DFT results

an InCuSc(11-20) slab (space group P6_3/mmc, hexagonal) (t_film = 9.0 Å) was studied in GGA-PBEsol, where its DOS within ~0.2 eV of EF equals 0.858 states/eV per atom.
Within r2SCAN+D3(BJ), vanadium on the zirconium site in TiZrSe4 (space group P2/m, monoclinic) (substituted fraction x = 1/4) is found to have a unit-cell parameter a of 6.059 angstrom, a lattice parameter b of 3.622 angstrom, a c lattice constant of 6.288 angstrom, a mean dopant-site bond length (CN = 6) of 2.553 angstrom and a volumetric strain based on volume per atom of -2.872 %.
a ZnHf4Mg(101) slab (space group P4/mmm, tetragonal) (t_film = 12.2 Å) was studied in HSE (remark: doubtful: it includes the strain energy of another functional's geometry), where its specific surface energy equals 1.89 J/m^2.
A (100)-cut slab of Y2Ge3N4O3 (roughly 8 angstroms thick, using the ordered phase's crystallographic axes, outermost nitrogen atoms replaced by antimony) was studied in HSE, where its calculated smallest valence-to-conduction band gap at the same k-point equals 0.813 eV.
RbPtO6I (space group P312) was studied in vdW-DF2 (remark: doubtful), where its average electron effective mass equals 1.80 mₑ.
an Al4Co5Cr(101) slab (space group P4/mmm, tetragonal) (t_film = 11.1 Å) was studied in r²SCAN (remark: doubtful: it includes the strain energy of another functional's geometry), where its specific surface energy equals 2.94 J/m^2.
Within PBEsol+DMFT, Ga3NiSc3Ge2 (space group P-62m, hexagonal) is found to have a highest long-lived on-site d-electron moment in the paramagnetic (PM) phase of 0.082 Bohr magnetons, a highest instantaneous on-site magnetic moment of the d electrons of 1.001 Bohr magnetons and a quasiparticle mass renormalization of 1.063.
AuSn (space group Pm-3m, cubic) was studied in r²SCAN, where its unit-cell parameter a equals 3.520 angstrom, its D_calc equals 12.02 g/cm3, its avg. NN distance rNN equals 3.049 angstrom and its closest atom–atom distance equals 3.049 angstrom. When AuSn (NiAs type, P63/mmc) is measured, the density is 11.6 g/cm³.
A (100)-cut slab of Zn2Cd3S5 (thickness ≈ 8 Å, indexed as {110} in the underlying cubic cell) was studied in sX-LDA, where its calculated smallest valence-to-conduction band gap at the same k-point equals 2.679 eV.
Within r²SCAN, GaRhIrCa2 (space group C2, monoclinic) is found to have a volume of 20.3 A^3/atom.
Sb6S2Se2Te5 (space group P-1, triclinic) was studied in HSE06+D3(BJ) (remark: doubtful), where its DOS within ~0.4 eV of EF equals 0.031 states/eV per atom.
a CoCrTi2(110) slab (space group Fm-3m, cubic) (t_film = 6.3 Å) was studied in GGA-PBEsol, where its avg. NN distance rNN equals 2.495 angstrom, its film thickness (nucleus to nucleus) equals 4.208 angstrom and its closest atom–atom distance equals 2.405 angstrom.
an AlCoIrTi(110) slab (space group P4mm, tetragonal) (t_film = 8.5 Å) was studied in r²SCAN, where its specific surface energy equals 1.77 J/m^2.
Sulfur on the boron site (S_B) in Nb3B2 (space group P4/mbm, tetragonal) (substituted fraction x = 1/12) was studied in HSE, where its DOS within ~0.4 eV of EF equals 0.234 states/eV per atom.
Co5FeMn6 (space group Immm, orthorhombic) was studied in GGA-PBEsol, where its magnetic moment equals 1.90 μB/atom.
Within r2SCAN+rVV10, an Ir2Cr(001) slab (space group Cmcm, orthorhombic) (t_film = 6.4 Å) is found to have an electron work function of 5.31 eV.
Within HSE06+D3, a free-standing 2D crystal of HfAg2Cl6 (space group P-31m, trigonal) (3 ML) is found to have a calculated smallest valence-to-conduction band gap at the same k-point of 4.173 eV.
Within MACE-MPA-0 (machine-learned potential), sulfur on the selenium site (S_Se) (next to 3 Cu and 1 Ge) in orthorhombic Cu2GeSe3 (space group Imm2, orthorhombic) (substituted fraction x = 1/15) is found to have an energy of substitution of -0.17 eV.
MoGe5N8 (space group Pmma, orthorhombic) (near configuration) was studied in MS0 (remark: doubtful: it includes the strain energy of another functional's geometry), where its pair interaction energy (negative = attractive) equals -1.152 eV.
PtRhSr2N (space group P4/mmm, tetragonal) was studied in PET-OMAD-S (machine-learned potential), where its E_form equals -0.56 eV/atom.
CuPt2Y (space group I4/mmm, tetragonal) was studied in MACE-MPA-0 (machine-learned potential), where its E_form equals -0.76 eV/atom.
Within r2SCAN+SOC, Pd3Pt12V (space group P4/mmm, tetragonal) is found to have a DOS within ~0.4 eV of EF of 1.233 states/eV per atom.
Niobium on the titanium site (Nb_Ti) (site 1 of 2) in SnTi3 (space group I4/mmm, tetragonal) (substituted fraction x = 1/27) was studied in r²SCAN, where its unit-cell parameter a equals 4.048 angstrom, its c lattice constant equals 8.778 angstrom, its mean dopant-site bond length (CN = 12) equals 2.958 angstrom and its volumetric strain based on volume per atom equals 0.215 %.
The neutral silver self-interstitial (Ag_i) in TaAg3SSe3 (space group R3m, rhombohedral) (calculated in a cell of 32 atoms) was studied in HSE, where its calculated largest gap near EF equals 1.969 eV and its calculated energy gap between occupied and unoccupied states equals 0.000 eV.
Within GGA-PBEsol, Pt2PbSrF12 (space group R-3m, rhombohedral) is found to have a hole effective mass mh* harmonically averaged over directions of 2.127 mₑ and an energy of mixing ΔE_mix (reference states: PbPtF6 and SrPtF6, both in space group R-3m) of 0.063 meV per atom.
Within r²SCAN, a MoCrAs2(110) slab (space group Pmc2_1, orthorhombic) (t_film = 11.6 Å) (remark: doubtful) is found to have a DOS within ~0.2 eV of EF of 0.553 states/eV per atom, a near-EF spin polarization of 35.04 % and a largest on-site spin moment of 2.690 Bohr magnetons.
Within HSE, a (100) film of ScAgGa (about 9 Å thick ({11-20} on the underlying hexagonal axes), with Pd for the outermost Ag) is found to have a calculated E_gap of 0.00 eV.
a ZnY6Se5(010) slab (space group C2/m, monoclinic) (t_film = 6.1 Å) was studied in vdW-DF2 (remark: doubtful: it includes the strain energy of another functional's geometry), where its specific surface energy equals 0.79 J/m^2.
Antimony on the silicon site (Sb_Si) (site 1 of 3) in Ge3Si (space group P3, trigonal) (11.1% Sb doping) was studied in r²SCAN, where its calculated largest gap near EF equals 0.327 eV and its calculated energy gap between occupied and unoccupied states equals 0.000 eV.
Within r²SCAN, a trirutile WCr2O6(100) slab (t_film = 6.8 Å) (remark: not the ground state) is found to have a largest on-site spin moment of 2.536 Bohr magnetons.
Within optB88-vdW, gallium on the tungsten site (Ga_W) (next to 6 Se) in W3NbS2Se6 (space group Imm2, orthorhombic) (substituted fraction x = 1/6) is found to have a DOS within ~0.4 eV of EF of 0.494 states/eV per atom.
Within DFT-LDA, a CoHf2N2(001) slab (space group I4/mmm, tetragonal) (t_film = 11.6 Å) is found to have an electron work function of 3.18 eV.